Simulation summary

We ran PBEsol on amorphous Co65Ti35 (a-Co65Ti35) (melt-and-quench model, FM starting guess for the moments) (remark: a learned potential made the glass) and found that its d_min(Ti–Ti) is 2.62 angstrom, its min. Ti-to-Co NN distance is 2.20 angstrom and its d_min(Co–Co) is 2.16 angstrom.